Computed values

Task: estimate the DFT-r2SCAN result for an O dangling bond (backed by one Si) with added H near the interface of SiO2 on Si(111) (model 2) (in the amorphous SiO2, 0.7 Å away from interface 2) (remark: one site in one model; this method missed its lab check).
Answer: length of the O-H bond, charge 0 0.966 angstrom, O-H stretch harmonic vibrational frequency in the 0 charge state 3724 cm-1, O-H stretch wavenumber with anharmonic correction, charge 0 3526 cm-1, harmonic O–deuterium stretch wavenumber, q = 0 2711 cm-1 and anharmonic fundamental O–²H stretch wavenumber, charge state 0 2606 cm-1

Q: What does PBE0-D3(BJ)/SMD//B3LYP-D4 give for the aqueous cleavage of the Ge-Ge bond of GeH3-GeH3 (a cluster model of germanium) by F⁻ with NH4⁺ (1 M pre-complexed etchant, +3 explicit H2O, direct reaction, no adduct formed) (remark: this method missed its lab check; the change with temperature is unreliable; ωB97M-V's barriers for Ge and SiGe are far above those from measured etch rates)?
A: The log10 of the reaction rate per bond in 1/s from the Eyring equation at 80 °C with the preassociated etchant complex at 1 M is -10.8.

Q: What does r2SCAN+rVV10 give for the band of the B-B stretch of BH2 bonded to B (mixed with the skeletal bend at Si bonded to B and three Si; one mode per cell) at the reacting site after the step Si-H* + B2H6 → Si-B2H5* + H2 on H-terminated Si(100)-(2×1) (one H per dimer atom) (A_cell = 1.2 nm²) (remark: the product may have lower forms)?
A: The harmonic frequency ω is 823 cm-1.

Q: What does HSE06 + one-dimensional multiphonon theory give for an Au_Zr center in baddeleyite (O2Zr) (net spin moment: 1 μB for charge 0, 0 μB for charge -1) (remark: one charge is never the lowest (negative U); the host also self-traps holes; from an extrapolated curve; other routes probably dominate; such values missed their lab check badly, and real capture can be far faster)?
A: The σ_p(T = 300 K) for direct multiphonon capture of a hole at a defect of charge -1 is 5.9e-15 cm², the σ_p(T = 150 K) for direct multiphonon capture of a hole at a defect of charge -1 is 1.3e-14 cm², the σ_p(T = 450 K) for direct multiphonon capture of a hole at a defect of charge -1 is 3.5e-15 cm², the hole trapping coefficient at room temperature via direct multiphonon emission, trap charge state -1 prior to capture is 3.8e-08 cm³/s and the E_a of the hole-capture cross-section σ_p(T) around 300 K (initial charge state q = -1) is -0.03 eV.

Task: estimate the ωB97M-V//ωB97X-D3(BJ) result for the gas-phase dissociation W(CO)4(py) → W(CO)4 + pyridine (py: pyridine) (remark: not checked against measurements).
Answer: bond dissociation energy (BDE) at 0 K 1.72 eV

Q: What does RPBE give for NiSi2 (nickel silicide) in Fm-3m, #225 (C1 (fluorite) structure, fully relaxed tensile deformation in the [111] direction)?
A: The σ_true at 12.5% tensile strain is 13.7 GPa, the σ_true at 15% tensile strain is 14.9 GPa, the σ_true at 17.5% tensile strain is 16.6 GPa, the σ_true at 20% tensile strain is 18.0 GPa, the σ_true at 22.5% tensile strain is 19.5 GPa and the σ_true at 25% tensile strain is 21.0 GPa.

Q: What does DFT-r2SCAN give for an O atom (bonded to 3 Ga; 3.95 Å from the defect) at interstitial H (charge +1; as a hydroxyl; nearest metals Zn at 2.4 Å, Ga at 2.6 Å, In at 2.7 Å, Ga at 2.9 Å and Ga at 3.3 Å) in amorphous InGaZnO_x (In/Ga/Zn molar ratio 1/4/1) (remark: not checked against measurements; a learned potential made the glass; without the cell's charged background, about 0.2 eV higher per unit of positive charge; with the core hole its sign may differ)?
A: The O 1s binding energy shift in the initial-state approximation, relative to the O mean in the pristine film is 0.67 eV and the O 1s binding energy shift in the initial-state approximation, relative to the same atom without the defect is 0.04 eV.

Task: estimate the optB88-vdW on rev-vdW-DF2 geometries result for an ordered monolayer of the alcohol C8H18O (R-OH → RO* + ½ H2, R = octyl) on bare Rh(111) (5.36 molecules per nm², 1 per cell) (remark: not checked against measurements).
Answer: reaction energy per molecule relative to the uncoated surface and gas-phase molecules (negative = favorable) -1.12 eV

Q: What does optB88-vdW//rev-vdW-DF2 give for the reaction H2O* + O* → 2 OH* on Ir(211) precovered with 9.1 O per nm² (lateral cell area: 1.09 nm²) (remark: the same calculation in rev-vdW-DF2 missed its lab check on clean surfaces' barriers; the layer has a lower arrangement that the search missed; the layer rearranges into a higher form than its reference, and a lower one may exist; the search may have missed a lower arrangement of the layer)?
A: The change in apparent activation energy relative to the clean surface, both measured from the gas phase is 1.14 eV.

Q: What does DFT-r2SCAN give for a Zn atom (bonded to 4 O; 2.75 Å from the defect) at an O vacancy holding two H (charge 0; as two H on metals; the missing O was bonded to 1 In and 3 Zn; nearest metals Zn at 1.8 Å, In at 1.8 Å, Zn at 2.2 Å, Zn at 2.7 Å and In at 3.2 Å) in amorphous oxide of In and Zn in the atomic ratio 1:2 (remark: such values missed their lab check; a learned potential made the glass)?
A: The zinc-67 quadrupolar coupling C_Q is 24.8 MHz and the η_Q is 0.60.

Q: What does DD-r2SCAN give for a Sb_Cd center in sphalerite-type CdTe (net spin moment: 0 μB for charge +1, 1 μB for charge 0) (remark: one vibration describes it poorly; such barriers missed their lab check, and real ones can be far lower)?
A: The classical e⁻ capture barrier (CCD curve crossing, q_initial = +1) is 0.06 eV.

Task: estimate the HSE06 on r2SCAN geometries result for the nearest metal to an H on metal at an O vacancy holding two H (charge 0) in amorphous In-Ga-Zn oxide (In:Ga:Zn = 5:1:6) (remark: such values missed their lab check, which had only other elements; a learned potential made the glass; most sites include a lasting rearrangement of the glass).
Answer: ¹¹⁵In NMR quadrupolar coupling magnitude abs(C_Q), averaged over 4 In sites 218 MHz, ¹¹⁵In nuclear quadrupole coupling constant C_Q (absolute value, minimum over 4 indium sites) 156 MHz, max abs(C_Q) for ¹¹⁵In over 4 sites where that atom is In 351 MHz and 1σ spread in the magnitude of C_Q(¹¹⁵In) across 4 In sites 90 MHz

Task: estimate the r2SCAN+rVV10 result for a surface Ge atom (bonded to 2 Si and Ge, and to I of the adsorbate; 2.1 Å below the adsorbate-free surface's top heavy atom) beside reacted SiH2I2 (split into ClH2ISi (with Cl from the slab, with no bond to the surface) and I (on Ge)) on (100)-oriented Si0.5Ge0.5 in the 2×1 dimer reconstruction with one chemisorbed Cl at every dimer atom (areal coverage of 0.82 per square nanometer) (remark: one random arrangement of the alloy; other products may be lower).
Answer: Ge-Si bond length (min) 2.41 angstrom, max. Ge-Si bond distance 2.46 angstrom, Ge–Ge bond length 2.44 angstrom and length of the Ge-I bond to the adsorbed species 2.52 angstrom

Task: estimate the DD-PBE0 on HSE06 geometries result for the (H_i + N_O) complex in o-HfO2 in Pca21, #29 (charge +1, spin 1/2, on the O site with 3 Hf at a mean 2.10 Å, about C1 symmetry, nucleus: O with 3 Hf at 2.08 to 2.18 Å, 1 H at 2.31 Å and 1 N at 2.37 Å, 2.37 Å from the atom with the most spin) (remark: this charge is never the stable one; the electron may be partly the host's own).
Answer: ¹⁷O isotropic hyperfine coupling constant -44.2 MHz, axial component of the ¹⁷O hyperfine tensor, (A∥ − A_iso)/2 -36.6 MHz, oxygen-17 quadrupole coupling constant (QCC) -2.21 MHz and net spin within the atom's Voronoi cell 0.220 electrons

Task: estimate the r2SCAN on HSE06 geometries result for an Ir_C center in diamond (C) (charge 0, spin 1/2, about C3v symmetry, nucleus: C with 4 C at 1.51 to 1.55 Å, 3.83 Å from the atom with the most spin, mean of 3 alike) (remark: in a test radical the isotropic part was over 25% off the all-electron value).
Answer: isotropic HFCC for ¹³C 39.9 MHz and axial component b of the carbon-13 hyperfine tensor (A∥ = a + 2b) 2.89 MHz

Q: What does rev-vdW-DF2 give for an ordered monolayer of the phosphonic acid C12H27O3P (R-PO(OH)2 → RPO3H* + ½ H2, R = dodecyl) on bare CoSi2(111), ending in a Si-Co-Si trilayer (4.1 molecules per nm², 2 per cell) (remark: a proton has passed between the heads, so the equation gives their average form; includes a rearrangement of the surface)?
A: The number of gauche torsions along the tails, N_g is 0 per cell, the mean number of surface anchoring bonds is 2 per molecule and the average length of the bonds between the molecule's oxygen and surface silicon is 1.87 angstrom.